DFT results

We ran r2SCAN on HSE06 geometries on a calcium substitutional on indium in bixbyite In2O3 (charge 0, spin 1/2, on the In site with 6 O at a mean 2.18 Å, about C1 symmetry, nucleus: O with 2 In at 2.16 to 2.23 Å and 1 Ca at 2.42 Å, with the most spin) (remark: a lower, rearranged state exists) and found that its eQV_zz/h at the ¹⁷O nucleus is -11.0 MHz and its spin-up minus spin-down electron count in the atom's Voronoi cell is 0.642 electrons.

When Pt on Zn's site in wurtzite ZnO (space group P63mc) (charge +1, spin 1/2, about Cs symmetry, nucleus: O with 4 Zn at 1.97 to 1.98 Å, 5.2 Å from the atom with the most spin, mean of 2 alike) is calculated with r2SCAN on HSE06 geometries, the eQV_zz/h at the ¹⁷O nucleus is 0.16 MHz and the spin-up minus spin-down electron count in the atom's Voronoi cell is 0.009 electrons.

We ran r2SCAN on HSE06 geometries on a niobium substitutional on silicon in α-quartz SiO2 (charge -1, spin 1, about C2 symmetry, nucleus: O with 2 Si at 1.61 to 1.63 Å, 3.4 Å from the atom with the most spin, mean of 2 alike) and found that its eQV_zz/h at the ¹⁷O nucleus is -5.23 MHz and its spin-up minus spin-down electron count in the atom's Voronoi cell is 0.009 electrons.

When interstitial O in cubic Y2O3 (space group Ia-3) (charge +1, spin 1/2, about C1 symmetry, nucleus: O with 1 O at 1.32 Å and 3 Y at 2.31 to 2.60 Å, 1.32 Å from the atom with the most spin) is calculated with PBEsol on HSE06 geometries (remark: the sign means little, as η is near 1), the eQV_zz/h at the ¹⁷O nucleus is -14.4 MHz.

When a tungsten substitutional on hafnium in monoclinic HfO2 (charge -1, spin 3/2, about C1 symmetry, nucleus: O with 3 Hf at 2.12 to 2.26 Å and 1 W at 2.22 Å, 2.22 Å from the atom with the most spin) is calculated with r2SCAN on HSE06 geometries, the eQV_zz/h at the ¹⁷O nucleus is -1.04 MHz and the spin-up minus spin-down electron count in the atom's Voronoi cell is 0.079 electrons.

We ran DD-PBE0 on HSE06 geometries on an aluminum substitutional on zirconium in ordered Hf0.5Zr0.5O2 (space group Pc) (polar orthorhombic phase, Hf and Zr in alternate (001) planes, charge +1, spin 1, about C1 symmetry, nucleus: O with 1 Al at 1.93 Å, 2 Hf at 2.13 to 2.42 Å and 1 Zr at 2.32 Å, 2.7 Å from the atom with the most spin) (remark: a lower, rearranged state exists; the sign means little, as η is near 1) and found that its eQV_zz/h at the ¹⁷O nucleus is -1.22 MHz.

When a carbon substitutional on oxygen in α-Al2O3 (charge -1, spin 1/2, about C2 symmetry, nucleus: O with 4 Al at 1.85 to 1.96 Å, 2.73 Å from the atom with the most spin, mean of 2 alike) is calculated with r2SCAN on HSE06 geometries, the eQV_zz/h at the ¹⁷O nucleus is 2.21 MHz and the spin-up minus spin-down electron count in the atom's Voronoi cell is 0.041 electrons.

When an aluminum substitutional on silicon in hafnon (HfSiO4) (charge 0, spin 1/2, about Cs symmetry, nucleus: O with 1 Si at 1.63 Å and 2 Hf at 2.12 to 2.27 Å, 2.8 Å from the atom with the most spin, mean of 2 alike) is calculated with r2SCAN on HSE06 geometries (remark: a lower, rearranged state exists), the eQV_zz/h at the ¹⁷O nucleus is -2.44 MHz and the spin-up minus spin-down electron count in the atom's Voronoi cell is 0.027 electrons.

When La on Zr's site in monoclinic ZrO2 (space group P21/c) (charge +2, spin 3/2, about C1 symmetry, nucleus: O with 3 Zr at 2.14 to 2.20 Å, 1 La at 2.38 Å and 1 O at 2.39 Å, 2.39 Å from the atom with the most spin) is calculated with HSE (remark: a lower, rearranged state exists; the sign means little, as η is near 1), the eQV_zz/h at the ¹⁷O nucleus is -0.48 MHz and the EFG asymmetry parameter η is 0.93.

We ran HSE on interstitial oxygen in periclase (MgO) (charge +1, spin 1/2, about C2h symmetry, nucleus: O with 1 O at 1.32 Å and 3 Mg at 1.95 to 2.12 Å, part of the defect and with the most spin, mean of 2 alike) (remark: the sign means little, as η is near 1) and found that its eQV_zz/h at the ¹⁷O nucleus is 14.6 MHz and its EFG asymmetry parameter η is 0.99.

We ran r2SCAN on HSE06 geometries on a titanium-site vacancy in rutile TiO2 (space group P4_2/mnm) (charge -1, spin 1/2, about C1 symmetry, nucleus: O with 3 Ti at 1.89 to 2.03 Å, 2.46 Å from the atom with the most spin) (remark: this charge is never the stable one; the state is in doubt; the sign means little, as η is near 1) and found that its eQV_zz/h at the ¹⁷O nucleus is -1.46 MHz.

When a germanium-site vacancy in tetragonal GeO2 (charge -3, spin 1/2, about C1 symmetry, nucleus: O with 2 Ge at 1.77 to 1.78 Å, 2.79 Å from the atom with the most spin) is calculated with HSE (remark: the sign means little, as η is near 1), the eQV_zz/h at the ¹⁷O nucleus is -6.95 MHz and the EFG asymmetry parameter η is 0.90.

When an oxygen substitutional on carbon next to an oxygen substitutional on carbon in 4H-SiC (4H polytype, charge +1, spin 1/2, on the hexagonal site of C and the hexagonal site of C, about C1 symmetry, nucleus: O with 2 Si at 1.68 to 1.71 Å, part of the defect, 2.32 Å from the atom with the most spin) is calculated with PBEsol on HSE06 geometries (remark: this charge is never the stable one; the sign means little, as η is near 1), the eQV_zz/h at the ¹⁷O nucleus is 4.53 MHz.

We ran r2SCAN on HSE06 geometries on an oxygen-site vacancy in sinoite (Si2N2O) (charge -1, spin 1/2, about C1 symmetry, nucleus: O with 2 Si at 1.63 Å, 3.64 Å from the atom with the most spin) and found that its eQV_zz/h at the ¹⁷O nucleus is -4.57 MHz and its spin-up minus spin-down electron count in the atom's Voronoi cell is 0.039 electrons.

We ran PBEsol on HSE06 geometries on N on O's site in ZrSiO4 (space group I41/amd) (charge 0, spin 1/2, about Cs symmetry, nucleus: O with 1 Si at 1.62 Å and 2 Zr at 2.13 to 2.27 Å, 2.81 Å from the atom with the most spin, mean of 2 alike) (remark: the sign means little, as η is near 1) and found that its eQV_zz/h at the ¹⁷O nucleus is -2.28 MHz.

When a manganese substitutional on gallium in monoclinic Ga2O3 (charge 0, spin 2, on the Ga site with 6 O at a mean 2.00 Å, about C1 symmetry, nucleus: O with 2 Ga at 1.81 to 1.90 Å and 1 Mn at 2.07 Å, 2.07 Å from the atom with the most spin) is calculated with r2SCAN on HSE06 geometries (remark: the sign means little, as η is near 1), the eQV_zz/h at the ¹⁷O nucleus is -4.26 MHz.